DFT results

[HSE06 (relaxed in HSE06)] interstitial H in a-InGaZnO4 cooled at a rate of 3 K ps⁻¹, 168-atom sample no. 8, Fermi level at the conduction band minimum, against ½H2 (remark: a learned potential made the glass; the activation energy is too high, to judge by measurements): combined formation (lowest) and long-range migration energy, E_f + Eb, in the +1 charge state = 0.33 eV